DFT results

HSE06 on r²SCAN geometries run on low-density amorphous InGaZnO4 (4.75 g/cm³), Ga atom (bonded to 4 O at 1.83 to 1.88 Å) (the lower in coupling of 2 such), quenched, defect-free, sample ID 3 (remark: such values missed their lab check; a learned potential made the glass) finished: quadrupole coupling C_Q of ⁷¹Ga = -9.9 MHz